{"formula": "LaAu2GaSn (100) surface", "sg": "P4/nmm", "case": "4.5 Å film", "xc": "MS1", "work function Φ [eV]": 3.62}